reaction cyclo[C(CH2CH3)CH2CHCHCHCH]* → PhEt* + H* on Ru(0001), PhEt: ethylbenzene by r2SCAN+rVV10//rev-vdW-DF2 (remark: not checked against measurements) -> surface reaction energy ΔE, each adsorbate in its own cell -0.73 eV
Mo (110), bare, reaction MoO2(acac)2 → C10H13MoO6* + H* (by C-H scission; MoO2(acac)2 = bis(acetylacetonato)dioxomolybdenum) at a full inhibitor layer of acetic acid (bound by AcOH → C2H3O* + O* + ½ H2; 3.9 per nm²), less one molecule per cell,, 1.54 nm² cell by optB88-vdW//r2SCAN+rVV10 (remark: not checked against measurements; no path to this product was searched) -> reaction energy before product desorption, relative to the separated reactants -2.94 eV